Calculated properties

According to HSE06+D3, spinel Cr₂HgS₄ (remark: D3 may have made this false; the highest polar mode's) has a Γ-point TO mode frequency of 386 1/cm.
When HgTe (F-43m) is measured, the zone-centre TO phonon is 118 cm⁻¹ (300 K). At the optB88-vdW level, cubic HgTe (F4̄3m, no. 216) shows a Γ-point TO mode frequency of 99.5 1/cm.
When SiC (F-43m) is measured, the zone-centre TO phonon is 797.7 cm⁻¹ (3C, 6 K, Raman scattering). According to HSE06+D3, 3C-SiC (F-43m) has a Γ-point TO mode frequency of 831 1/cm.
As measured, LiH (Fm-3m) has a zone-centre TO phonon of 590 cm⁻¹ (6Li isotope, infrared reflectivity). At the r²SCANh level, LiH (Fm-3m) shows a Γ-point TO mode frequency of 607 1/cm.
At the RPBE level, F₄LiY (I4₁/a, no. 88) (remark: the highest polar mode's) shows a Γ-point TO mode frequency of 370 1/cm.
In the lab, SeSr (Fm-3m) shows a zone-centre TO phonon of 141 cm⁻¹. According to RPBE, B1 SeSr has a Γ-point TO mode frequency of 117 1/cm.
At the revPBE level, orthorhombic PdSe2 (Pbca) (remark: it relaxed far from the starting structure; the highest polar mode's) shows a Γ-point TO mode frequency of 240 1/cm.
As measured, HgSe (F-43m) has a zone-centre TO phonon of 130 cm⁻¹ (zinc blende, 298 K, resonance Raman scattering). According to optB86b-vdW, tiemannite (HgSe) has a Γ-point TO mode frequency of 118 1/cm.
Measurements on ClTl (Pm-3m) find a zone-centre TO phonon of 63 cm⁻¹ (infrared reflectivity oscillator fit). According to vdW-DF3-opt2, ClTl (Pm3̄m, no. 221) has a Γ-point TO mode frequency of 58.7 1/cm.
In the lab, SrF2 (Fm-3m) shows a zone-centre TO phonon of 217 cm⁻¹ (fluorite, infrared-active F1u mode). At the AM05 level, cubic SrF2 (Fm-3m) shows a Γ-point TO mode frequency of 201 1/cm.
In the lab, FNa (Fm-3m) shows a zone-centre TO phonon of 239 cm⁻¹ (table mostly at 300 K). According to MS2, B1 FNa has a Γ-point TO mode frequency of 250 1/cm.
At the DFT (LDA) level, trippkeite As₂CuO₄ (remark: the highest polar mode's) shows a Γ-point TO mode frequency of 734 1/cm.
At the r²SCAN+D4 level, delafossite CuLaO₂ (remark: the highest polar mode's) shows a Γ-point TO mode frequency of 623 1/cm.
At the RPBE level, CdSiP2 (I-42d) (remark: the highest polar mode's) shows a Γ-point TO mode frequency of 448 1/cm.
At the r²SCAN0 level, tetragonal BiClO (P4/nmm, no. 129) (remark: the highest polar mode's) shows a Γ-point TO mode frequency of 513 1/cm.
At the PBE0 level, O₄PTb (I4₁/amd, no. 141) (remark: the highest polar mode's) shows a Γ-point TO mode frequency of 1071 1/cm.
Measurements on FRb (Fm-3m) find a zone-centre TO phonon of 156 cm⁻¹ (infrared reflectivity oscillator fit). According to hybrid DFT (HSE06), rock salt FRb (Fm3̄m, no. 225) has a Γ-point TO mode frequency of 140 1/cm.
At the RPBE level, rhombohedral CuFeO₂ (remark: the highest polar mode's) shows a Γ-point TO mode frequency of 553 1/cm.
At the BLYP level, Cs2HfF6 (P-3m1) (remark: the highest polar mode's) shows a Γ-point TO mode frequency of 439 1/cm.
At the revPBE level, ISbSe (Pnma, no. 62) (remark: it relaxed far from the starting structure; the highest polar mode's) shows a Γ-point TO mode frequency of 228 1/cm.
According to revPBE+D3, layered CoLiO₂ (R3̄m, no. 166) (remark: the highest polar mode's) has a Γ-point TO mode frequency of 533 1/cm.
As measured, BrCs (Pm-3m) has a zone-centre TO phonon of 2.25 THz (CsCl type, infrared absorption). According to HSEsol, B2 BrCs has a Γ-point TO mode frequency of 69.8 1/cm.
According to LAK, rock salt LaS (Fm3̄m, no. 225) has a Γ-point TO mode frequency of 242 1/cm.
Measurements on ClNa (Fm-3m) find a zone-centre TO phonon of 164 cm⁻¹ (300 K, reststrahlen frequency). According to PET-OMAD, harmonic, on a structure that the potential relaxed and DFT didn't, rock salt ClNa has a Γ-point TO mode frequency of 167 1/cm.